With MS2, we obtain for CdHfNSb (space group P3m1, No. 156) (remark: doubtful: the gap is so narrow that the bands may be crossed or inverted) a calculated lowest direct band-gap energy E$_{dir}$ of 0.531 eV. With HSE06@PBE, we obtain for Ga2AlAs3 (space group Imm2) (+1.6% uniaxial strain along [010]) a calculated lowest direct band-gap energy E$_{dir}$ of 1.498 eV. Calculations on GeSi (space group P2$_{1}$/m, No. 11) (+2.4% biaxial strain in the (001) plane) with GW (G0W0@PBE) yield a calculated lowest direct band-gap energy E$_{dir}$ of 0.831 eV. Calculations on Bi$_{3}$GeSbTe$_{7}$ (space group P3m1, No. 156) (+3% biaxial strain in the (0001) plane) with HSE06@PBE (remark: doubtful: the step to a band edge, which was taken from another method's bands, may not hold here) yield a calculated lowest direct band-gap energy E$_{dir}$ of 0.367 eV. With HSE06@PBE, we obtain for Al$_{2}$Ga$_{3}$InN$_{6}$ (space group P3m1, No. 156) (+2.4% biaxial strain in the (0001) plane) a calculated lowest direct band-gap energy E$_{dir}$ of 2.005 eV. Calculations on GeSi$_{4}$Sn (space group Imm2, No. 44) (-2.25% biaxial strain in the (001) plane, other dimensions held) with HSE06@PBE (remark: doubtful: the step to a band edge, which was taken from another method's bands, may not hold here) yield a calculated lowest direct band-gap energy E$_{dir}$ of 0.914 eV. Calculations on BaSrOSe (space group P4/mmm) (at 6 GPa) with HSE06 hybrid DFT yield a calculated lowest direct band-gap energy E$_{dir}$ of 2.844 eV. Calculations on HfS$_{3}$Se$_{3}$Sn$_{2}$ (space group P3m1, No. 156) (on the lattice of TiSn2S3Se3) with revPBE yield a calculated lowest direct band-gap energy E$_{dir}$ of 1.122 eV.